{"compound": "orthorhombic gadolinium orthochromite", "method": "r2SCAN+U", "remark": "the magnetic order is undecided", "maximum local moment m_max [μB]": 6.85, "magnetic polarization J [T]": 0.00, "energy advantage of parallel spin alignment over the best alternative arrangement [meV per magnetic atom]": -25}
{"compound": "Cu₄Bi₅S₁₀", "space_group": "C2/m, monoclinic", "method": "r2SCAN+rVV10", "modulus of rigidity (G) [GPa]": 23, "Young's modulus E [GPa]": 60}
{"compound": "IrGe", "space_group": "Pnma, orthorhombic", "system": "(011) facet, sites: 1", "method": "RPA, on RPBE's structures", "E_ads(H) from the RPA [eV]": -0.45, "OH adsorption energy E_ads calculated within the random-phase approximation (RPA) [eV]": -0.31, "RPA adsorption energy of H relative to that of OH [eV]": -0.14}
{"compound": "Tl2Ge2Se5", "space_group": "C2/c", "method": "r2SCAN+rVV10", "enthalpy of formation [eV/atom]": -0.40}
{"compound": "Cu2CdSiTeS3", "space_group": "Cm", "system": "(111) surface", "method": "r2SCAN meta-GGA", "remark": "a learned potential puts a cut that couldn't be used 0.12 J/m² lower", "E_vac − E_CBM (semilocal DFT) [eV]": 4.15, "ionization potential (semilocal DFT) [eV]": 5.17}
{"compound": "Zr₅Ce₃O₁₆", "space_group": "C222, orthorhombic", "method": "HSE06 hybrid DFT", "calculated band gap [eV]": 3.49}
{"compound": "GaInZn₃O₆", "space_group": "R3m, rhombohedral", "method": "the study of doping limits (r2SCAN, against HSE06's band edges)", "n-type doping limit below the conduction band minimum [eV]": -0.27, "Fermi-level limit for hole doping, measured upward from the top of the valence band [eV]": 1.70}
{"compound": "YBrF2", "space_group": "P21/m", "method": "HSE06 hybrid DFT", "calculated E_g (direct) [eV]": 5.44}